{"compound": "zinc-blende GeC", "space_group": "F-43m", "method": "DFT-r2SCAN", "theoretical least direct gap [eV]": 3.76}